Computed values

r2SCAN predicts that the B-C pair (B_Si–C_Si) in zinc-blende carborundum (3C polytype, charge 0, Cs symmetry, local vibrational mode: the 3rd highest of 6, mostly of atoms other than the defect's C and B, in a phonon gap) has a kinetic energy fraction of the mode localised on the 3rd largest contributor of the 3 C neighbours at 1.65 Å from the defect B of 0.03.

LAK on r2SCAN geometries predicts that an O atom (bonded to 1 In and 2 Zn; 2.84 Å from the defect) at interstitial H (charge -1; as H on metal; nearest metals Zn at 1.6 Å, In at 2.0 Å, Zn at 2.4 Å, Zn at 2.7 Å and Zn at 3.1 Å) in non-crystalline In-Zn oxide of metal composition In:Zn = 1:1 (remark: such values missed their lab check; a learned potential made the glass; usually not the lowest form at this charge; includes a lasting rearrangement of the glass) has a ¹⁷O quadrupole coupling constant (C_Q) of 3.37 MHz.

PBE0-D4//rev-vdW-DF2 predicts that gaseous ZnC7H14O2 in the saturated vapor over solid Zn4(C5H9O2)4(Et)4 (C5H9O2 has SMILES [O-]CC1CCCO1) (crystalline molecular solid, I41/a symmetry, primitive-cell Z = 2) (remark: the same calculation in rev-vdW-DF2 missed its lab check on differences between like compounds; melting and decomposition are ignored; this method overstates metal-organics' vapor pressures, on average over tenfold) has a vapor mole fraction y_i at P_sat = 1 Torr of 0.060.

HSE06 (partly with r2SCAN force constants) + T-matrix and Boltzmann transport predicts that substitutional Pd on the Ga site (Pd_Ga) in β-gallia (octahedral Ga position, defect charge +1, N_defect = 1 x 10^20 cm^-3, carrier scattering of phonons omitted) (remark: the same calculation in r2SCAN missed its lab check on dopants that give free carriers) has an average phonon-defect scattering rate at 1.5 THz due to the mass difference only of 0.14 ns⁻¹, an average phonon-defect scattering rate at 2 THz due to the mass difference only of 0.58 ns⁻¹, an average phonon-defect scattering rate at 3 THz due to the mass difference only of 5.1 ns⁻¹, an average phonon-defect scattering rate at 4 THz due to the mass difference only of 20 ns⁻¹ and an average phonon-defect scattering rate at 6 THz due to the mass difference only of 11 ns⁻¹.

ωB97X-D3(BJ) predicts that gaseous Se(NEt2)(OH) (name: (diethylamido)(hydroxo)selenium) has a Se–N separation of 1.787 angstrom, a Se–O separation of 1.820 angstrom and an angle N-Se-O of 104 deg.

PBEsol on r2SCAN+rVV10 geometries predicts that an M-phase (P21/c) ZrO2 (001) film with 6 layers of metal ions and vacuum on both sides ((2×1) surface supercell, unpassivated, 1 Zn_Zr + 1 V_O per 54 Å², dopants in the top cation layer) (remark: the same calculation in r2SCAN+rVV10 missed its lab check; the doped film is only metastable with the dopants in the middle) has an E_seg relative to the middle of the film (negative means favorable) of -1.630 eV per Zn.

ωB97X-D3(BJ) predicts that gaseous Mg(NH2)(NHtBu)⁻ (doublet, anion of: amido(tert-butylamido)magnesium) has a ZPVE of 4.372 eV.

rev-vdW-DF2 predicts that the dissociation of adsorbed SiHCl3 into adsorbed SiCl3 and H on F-covered, Si-terminated tetragonal MoSi2(112) (16.9 F nm⁻²) (supercell area of 1.24 nm²) (remark: this method missed its lab check on clean surfaces' barriers; the layer has a lower arrangement that the search missed; the surface itself rearranges; the layer rearranges into a higher form than its reference, and a lower one may exist; may include a further rebuilding of the surface; further bonds break past the saddle) has an apparent activation barrier, referenced to the gas-phase reactant of 3.05 eV and a ΔΔE_TS (covered − clean, each vs. gas phase) of 2.95 eV.

LDA on r2SCAN+rVV10 geometries predicts that a free-standing (011) film of 8 cation layers cut from polar orthorhombic (Pca21) ZrO2 (polar axis c, with 1 × (O²⁻ added on the positive face and O²⁻ taken off on the negative face) per 38 Å² cell) (remark: not checked against measurements; includes the effect of the field from its faces' net charge; the bare film is only metastable; it may have no barrier to the lower form; only metastable) has a total-energy difference from the pristine slab per charge pair introduced at the surfaces (negative = stabilizing) of 0.197 eV.

r2SCAN gives the Hf-Zn pair (Hf_Al–Zn_Al) in corundum (aluminium oxide) (minimum-energy configuration at every charge state) (remark: not checked against measurements) an ε(+/0) − E_v of 0.17 eV, a shift per unit pressure of the (+1/0) defect level measured from the valence band edge, E_T − E_V of 4 meV/GPa and a pressure derivative of the (+1/0) level depth below the conduction-band minimum of 46 meV/GPa.

RPBE predicts that the (10-15)[1-210] symmetric tilt grain boundary in hcp Ru (pulled along its normal at 0 K with the lateral lattice held, 60-site bicrystal 2.7 Å across at its narrowest with boundaries 12 Å apart) (remark: not checked against measurements) has a change in ideal tensile strength relative to the perfect crystal pulled the same way in its primitive cell of -34.0 %.

PBEsol ΔSCF on r2SCAN geometries predicts that the Al-S pair (Al_Ge–S_Ge) in diamond-cubic germanium [Fd-3m, no. 227] (at the measured lattice, charge +1, atom: Ge with 3 Ge at 2.43 to 2.46 Å and 1 Al at 2.45 Å, 2.5 Å from the defect) (remark: such values missed their lab check; one k-point can split like atoms by about 0.3 eV) has a Ge 2p core-electron binding energy shift (ΔCEBE) relative to the pristine lattice of -0.15 eV.